{"formula": "Zr-Mn-Ni compound Zr₈MnNi", "sg": "C2/m", "case": "+0.75% uniaxial strain along [010]", "xc": "LDA", "calculated Eg [eV]": 0.0}